Within SCAN, HfO4Sn in #65 is found to have a conduction-band effective mass of 0.34 mₑ.
ZnSiN2 in P3m1 was studied in PBEsol+D3(BJ)+SOC, where its conduction-band effective mass equals 0.24 mₑ.
hafnium germanate in #119 was studied in LDA, where its conduction-band effective mass equals 0.51 mₑ.
Within PBE+D3(BJ), WMoS4 in Cm (-3.6% biaxial strain in the (100) plane, other dimensions held) (remark: doubtful) is found to have a conduction-band effective mass of 0.44 mₑ.
Within PBE+D3(BJ), SSeSn in #156 (-1.6% (0001) biaxial strain) (remark: doubtful: the gap is so narrow that the bands may be inverted) is found to have a conduction-band effective mass of 0.30 mₑ.
ordered W0.75Mo0.25Se2 in #187 (+1% axial strain in the [11-20] direction) was studied in rev-vdW-DF2 (remark: doubtful), where its conduction-band effective mass equals 0.56 mₑ.
PbCdSSe in Pmm2 was studied in PBEsol (remark: doubtful), where its conduction-band effective mass equals 0.43 mₑ.
CdO5Sn2 in #63 was studied in revTPSS, where its conduction-band effective mass equals 0.17 mₑ.